First-principles data

1. hydrogen interstitial (H_i) in a-In-Ga-Zn-O with In:Ga:Zn = 2:3:1, charge state +1, H forms a hydroxyl on an O with three In neighbours (2.23, 2.26, 2.40 Å), nearest other O 1.94 Å from H: r²SCAN (remark: a learned potential made the glass; this method's wavenumbers just missed their lab check) O-H stretching vibration wavenumber without anharmonic correction 3400 cm-1, bond length d(O-H) 0.984 angstrom, net Bader charge of H 0.60 e
2. hydrogen interstitial in a-Ga2O3, charge state -1, H forms a hydroxyl on an O with two Ga neighbours (1.83, 2.03 Å), nearest other O 1.98 Å from H: r²SCAN (remark: a learned potential made the glass; this method's wavenumbers just missed their lab check) O-H stretching vibration wavenumber without anharmonic correction 3492 cm-1, bond length d(O-H) 0.978 angstrom, net Bader charge of H 0.61 e
3. H interstitial defect in a low-density amorphous InGaZnO4 network (5.24 g cm⁻³), charge state -1, H forms a hydroxyl on an O with three Zn neighbours (2.01, 2.10, 2.19 Å), nearest other O 1.91 Å from H: r²SCAN (remark: a learned potential made the glass; this method's wavenumbers just missed their lab check) O-H stretching vibration wavenumber without anharmonic correction 3319 cm-1, bond length d(O-H) 0.988 angstrom, net Bader charge of H 0.61 e
4. a-In-Zn-O (In:Zn = 1:2) containing an H_i defect, charge +1, H bonded to an O whose neighbours are Zn at 2.02 Å, In at 2.15 Å, In at 2.26 Å, next O at 1.65 Å from the H: r²SCAN (remark: a learned potential made the glass; this method's wavenumbers just missed their lab check) O-H stretching vibration wavenumber without anharmonic correction 2963 cm-1, bond length d(O-H) 1.003 angstrom, net Bader charge of H 0.61 e
5. a-In-Ga-O (In:Ga = 1:2) containing an H_i defect, charge state -1, H forms a hydroxyl on an O with two Ga neighbours (1.86, 1.90 Å), nearest other O 1.55 Å from H: r²SCAN (remark: a learned potential made the glass; this method's wavenumbers just missed their lab check) O-H stretching vibration wavenumber without anharmonic correction 3014 cm-1, bond length d(O-H) 0.999 angstrom, net Bader charge of H 0.64 e
6. a-In-Zn-O (In:Zn = 2:1) containing an H_i defect, charge state -1, H forms a hydroxyl on an O with three In neighbours (2.22, 2.24, 2.65 Å), nearest other O 2.18 Å from H: r²SCAN (remark: a learned potential made the glass; this method's wavenumbers just missed their lab check) O-H stretching vibration wavenumber without anharmonic correction 3578 cm-1, bond length d(O-H) 0.974 angstrom, net Bader charge of H 0.59 e
7. a-In-Ga-O (In:Ga = 3:1) containing an H_i defect, charge state +1, H forms a hydroxyl on an O with two Ga neighbours (1.91, 1.95 Å), nearest other O 1.88 Å from H: r²SCAN (remark: a learned potential made the glass; this method's wavenumbers just missed their lab check) O-H stretching vibration wavenumber without anharmonic correction 3416 cm-1, bond length d(O-H) 0.978 angstrom, net Bader charge of H 0.59 e
8. a-Ga-Zn-O (Ga:Zn = 5:1) containing an H_i defect, charge state -1, H forms a hydroxyl on an O with two Ga neighbours (1.92, 2.17 Å), nearest other O 2.15 Å from H: r²SCAN (remark: a learned potential made the glass; this method's wavenumbers just missed their lab check) O-H stretching vibration wavenumber without anharmonic correction 3587 cm-1, bond length d(O-H) 0.974 angstrom, net Bader charge of H 0.57 e
9. a-Ga-Zn-O (Ga:Zn = 1:1) containing an H_i defect, net charge +1, hydroxide with Zn–O = 2.05 and 2.15 Å, Ga–O = 2.08 Å, shortest noncovalent H···O distance 2.1 Å: r²SCAN (remark: a learned potential made the glass; this method's wavenumbers just missed their lab check) O-H stretching vibration wavenumber without anharmonic correction 3513 cm-1, bond length d(O-H) 0.978 angstrom, net Bader charge of H 0.59 e
10. hydrogen interstitial (H_i) in a-In-Ga-Zn-O with In:Ga:Zn = 1:3:6, charge +1, H bonded to an O whose neighbours are Zn at 1.98 Å, Zn at 2.15 Å, In at 2.33 Å, next O at 1.85 Å from the H: r²SCAN (remark: a learned potential made the glass; this method's wavenumbers just missed their lab check) O-H stretching vibration wavenumber without anharmonic correction 3373 cm-1, bond length d(O-H) 0.983 angstrom, net Bader charge of H 0.60 e
11. a-In-Zn-O (In:Zn = 5:1) containing an H_i defect, charge state -1, H forms a hydroxyl on an O with three In neighbours (2.10, 2.23, 2.30 Å), nearest other O 2.25 Å from H: r²SCAN (remark: a learned potential made the glass; this method's wavenumbers just missed their lab check) O-H stretching vibration wavenumber without anharmonic correction 3581 cm-1, bond length d(O-H) 0.974 angstrom, net Bader charge of H 0.58 e
12. hydrogen interstitial in a-In2O3, charge state -1, H forms a hydroxyl on an O with two In neighbours (2.17, 2.19 Å), nearest other O 2.05 Å from H: r²SCAN (remark: a learned potential made the glass; this method's wavenumbers just missed their lab check) O-H stretching vibration wavenumber without anharmonic correction 3545 cm-1, bond length d(O-H) 0.975 angstrom, net Bader charge of H 0.57 e
13. interstitial H in amorphous In-Ga-Sn-Zn oxide (In:Ga:Sn:Zn = 2:1:1:2), charge -1, as a hydroxyl whose O is bonded to Zn at 1.90 Å, In at 2.26 Å, In at 2.27 Å, with the next O 1.47 Å from H: r²SCAN (remark: a learned potential made the glass; this method's wavenumbers just missed their lab check) O-H stretching vibration wavenumber without anharmonic correction 2199 cm-1, bond length d(O-H) 1.045 angstrom, net Bader charge of H 0.63 e
14. interstitial H in amorphous In-Ga oxide (In:Ga = 1:1), charge +1, as a hydroxyl whose O is bonded to In at 2.22 Å, In at 2.23 Å, In at 2.23 Å, with the next O 1.59 Å from H: r²SCAN (remark: a learned potential made the glass; this method's wavenumbers just missed their lab check) O-H stretching vibration wavenumber without anharmonic correction 2672 cm-1, bond length d(O-H) 1.019 angstrom, net Bader charge of H 0.62 e
15. a-In-Ga-O (In:Ga = 2:1) containing an H_i defect, charge state +1, H forms a hydroxyl on an O with three In neighbours (2.18, 2.37, 2.47 Å), nearest other O 1.92 Å from H: r²SCAN (remark: a learned potential made the glass; this method's wavenumbers just missed their lab check) O-H stretching vibration wavenumber without anharmonic correction 3478 cm-1, bond length d(O-H) 0.979 angstrom, net Bader charge of H 0.58 e
16. hydrogen interstitial (H_i) in a-In-Ga-Zn-O with In:Ga:Zn = 2:1:2, Q = -1, μ3-hydroxo, r(M–O) = 1.94, 2.14, 2.25 Å for M = Zn, Ga, In, shortest r(H···O′) = 1.61 Å: r²SCAN (remark: a learned potential made the glass; this method's wavenumbers just missed their lab check) O-H stretching vibration wavenumber without anharmonic correction 2975 cm-1, bond length d(O-H) 1.001 angstrom, net Bader charge of H 0.62 e